ordered Ga0.75Al0.25N [#31] (temperature: 300) was studied in Boltzmann equation in r²SCAN, where its lattice thermal conductivity (κxx + κyy + κzz)/3 at 300 K in r2SCAN equals 132.0 W/m-K, its lattice thermal conductivity along the least conductive direction at 300 K (BTE, r2SCAN) equals 128.52 W/m-K, its ratio of κL in the most conductive direction to that in the least conductive at 300 K (Boltzmann transport, r²SCAN) equals 1.04, its average frequency-normalised phonon linewidth at 300 K (Boltzmann transport, r2SCAN) equals 0.30 % and its coherence fraction κC/(κP + κC) at 300 K from r2SCAN BTE calculations equals 0.00 %.

Ga3AgAs2Se2 [#5] (temperature: 300) was studied in Boltzmann equation in r²SCAN, where its lattice thermal conductivity (κxx + κyy + κzz)/3 at 300 K in r2SCAN equals 4.54 W/m-K, its lattice thermal conductivity along the least conductive direction at 300 K (BTE, r2SCAN) equals 4.02 W/m-K, its ratio of κL in the most conductive direction to that in the least conductive at 300 K (Boltzmann transport, r²SCAN) equals 1.28, its average frequency-normalised phonon linewidth at 300 K (Boltzmann transport, r2SCAN) equals 1.50 % and its coherence fraction κC/(κP + κC) at 300 K from r2SCAN BTE calculations equals 2.00 %.

Within Boltzmann equation in r²SCAN, Sn9TiO20 [#65] (temperature: 300) is found to have a lattice thermal conductivity (κxx + κyy + κzz)/3 at 300 K in r2SCAN of 25.2 W/m-K, a lattice thermal conductivity along the least conductive direction at 300 K (BTE, r2SCAN) of 21.62 W/m-K, a ratio of κL in the most conductive direction to that in the least conductive at 300 K (Boltzmann transport, r²SCAN) of 1.37 and an average frequency-normalised phonon linewidth at 300 K (Boltzmann transport, r2SCAN) of 0.97 %.

Within Boltzmann equation in r²SCAN, Pt2Se3 [#12] (temperature: 300) (remark: without scattering by electrons; metallic, and in good metals electrons carry most of the heat; the lattice part leaves out scattering by electrons, so may be too high) is found to have a lattice thermal conductivity (κxx + κyy + κzz)/3 at 300 K in r2SCAN of 1.18 W/m-K, a lattice thermal conductivity along the least conductive direction at 300 K (BTE, r2SCAN) of 0.58 W/m-K and a ratio of κL in the most conductive direction to that in the least conductive at 300 K (Boltzmann transport, r²SCAN) of 2.92.

Zn4CdSe4S [#82] (temperature: 300) was studied in Boltzmann equation in r²SCAN, where its lattice thermal conductivity (κxx + κyy + κzz)/3 at 300 K in r2SCAN equals 7.6 W/m-K, its lattice thermal conductivity along the least conductive direction at 300 K (BTE, r2SCAN) equals 7.06 W/m-K, its ratio of κL in the most conductive direction to that in the least conductive at 300 K (Boltzmann transport, r²SCAN) equals 1.11, its average frequency-normalised phonon linewidth at 300 K (Boltzmann transport, r2SCAN) equals 1.42 % and its coherence fraction κC/(κP + κC) at 300 K from r2SCAN BTE calculations equals 1.71 %.

SrBa2TeO6 [#12] (temperature: 300) was studied in Boltzmann equation in r²SCAN, where its lattice thermal conductivity (κxx + κyy + κzz)/3 at 300 K in r2SCAN equals 0.991 W/m-K, its lattice thermal conductivity along the least conductive direction at 300 K (BTE, r2SCAN) equals 0.98 W/m-K, its ratio of κL in the most conductive direction to that in the least conductive at 300 K (Boltzmann transport, r²SCAN) equals 1.03, its average frequency-normalised phonon linewidth at 300 K (Boltzmann transport, r2SCAN) equals 6.51 % and its coherence fraction κC/(κP + κC) at 300 K from r2SCAN BTE calculations equals 30.33 %.

MgCa2Na4Ge2N6 [#12] (temperature: 300) was studied in Boltzmann equation in r²SCAN, where its lattice thermal conductivity (κxx + κyy + κzz)/3 at 300 K in r2SCAN equals 4.91 W/m-K, its lattice thermal conductivity along the least conductive direction at 300 K (BTE, r2SCAN) equals 3.48 W/m-K, its ratio of κL in the most conductive direction to that in the least conductive at 300 K (Boltzmann transport, r²SCAN) equals 2.12, its mean relative phonon linewidth at 300 K (r2SCAN) equals 3.1 % and its coherence fraction κC/(κP + κC) at 300 K from r2SCAN BTE calculations equals 13.00 %.

Within Boltzmann equation in r²SCAN, Cu2ZnSiSe2S2 [C2] (temperature: 300) is found to have a lattice thermal conductivity (κxx + κyy + κzz)/3 at 300 K in r2SCAN of 4.91 W/m-K, a lattice thermal conductivity along the least conductive direction at 300 K (BTE, r2SCAN) of 4.68 W/m-K, a ratio of κL in the most conductive direction to that in the least conductive at 300 K (Boltzmann transport, r²SCAN) of 1.13, an average frequency-normalised phonon linewidth at 300 K (Boltzmann transport, r2SCAN) of 2.68 % and a coherence fraction κC/(κP + κC) at 300 K from r2SCAN BTE calculations of 2.05 %.

Within Boltzmann equation in r²SCAN, pyrochlore-type Zr2La2O7 (temperature: 300) is found to have a lattice thermal conductivity (κxx + κyy + κzz)/3 at 300 K in r2SCAN of 2.32 W/m-K, a lattice thermal conductivity along the least conductive direction at 300 K (BTE, r2SCAN) of 2.32 W/m-K, a ratio of κL in the most conductive direction to that in the least conductive at 300 K (Boltzmann transport, r²SCAN) of 1.00, an average frequency-normalised phonon linewidth at 300 K (Boltzmann transport, r2SCAN) of 4.61 % and a coherence fraction κC/(κP + κC) at 300 K from r2SCAN BTE calculations of 24.14 %. Experimentally, it has a thermal conductivity of 1.6 W/(m K) (pyrochlore, approximate).

Within Boltzmann equation in r²SCAN, In2Zn3Te6 [#5] (temperature: 300) is found to have a lattice thermal conductivity (κxx + κyy + κzz)/3 at 300 K in r2SCAN of 3.85 W/m-K, a lattice thermal conductivity along the least conductive direction at 300 K (BTE, r2SCAN) of 3.75 W/m-K, a ratio of κL in the most conductive direction to that in the least conductive at 300 K (Boltzmann transport, r²SCAN) of 1.08, an average frequency-normalised phonon linewidth at 300 K (Boltzmann transport, r2SCAN) of 1.14 % and a coherence fraction κC/(κP + κC) at 300 K from r2SCAN BTE calculations of 1.71 %.

TaNdCa2O6 [#4] (temperature: 300) was studied in Boltzmann equation in r²SCAN, where its lattice thermal conductivity (κxx + κyy + κzz)/3 at 300 K in r2SCAN equals 2.16 W/m-K, its lattice thermal conductivity along the least conductive direction at 300 K (BTE, r2SCAN) equals 2.07 W/m-K, its ratio of κL in the most conductive direction to that in the least conductive at 300 K (Boltzmann transport, r²SCAN) equals 1.08, its average frequency-normalised phonon linewidth at 300 K (Boltzmann transport, r2SCAN) equals 3.87 % and its coherence fraction κC/(κP + κC) at 300 K from r2SCAN BTE calculations equals 25.55 %.

Within Boltzmann equation in r²SCAN, AlCdSbTe [#31] (temperature: 300) is found to have a lattice thermal conductivity (κxx + κyy + κzz)/3 at 300 K in r2SCAN of 5.56 W/m-K, a lattice thermal conductivity along the least conductive direction at 300 K (BTE, r2SCAN) of 4.32 W/m-K, a ratio of κL in the most conductive direction to that in the least conductive at 300 K (Boltzmann transport, r²SCAN) of 1.60, an average frequency-normalised phonon linewidth at 300 K (Boltzmann transport, r2SCAN) of 1.04 % and a coherence fraction κC/(κP + κC) at 300 K from r2SCAN BTE calculations of 0.76 %.